[r²SCAN+rVV10] (0001) slab of GaN in the wurtzite structure between the IrO2 faces of shorted SrIrO3(001) electrodes, 8 cation planes thick, cubic perovskite SrIrO3 strained to fit the film, single domain, at the interface that the polarization points away from (remark: not checked against measurements; an electrode reconstructed; an interface reacted): density of atomic contacts across the interface between film-side N and electrode-side Ir = 7.6 per nm², shortest distance from a film nitrogen atom to an electrode iridium atom = 1.98 Å, mean interfacial bond length between film N and electrode Ir = 2.07 Å, density of atomic contacts across the interface between film-side Ga and electrode-side Ir = 7.6 per nm², shortest distance from a film gallium atom to an electrode iridium atom = 2.91 Å, mean interfacial bond length between film Ga and electrode Ir = 3.04 Å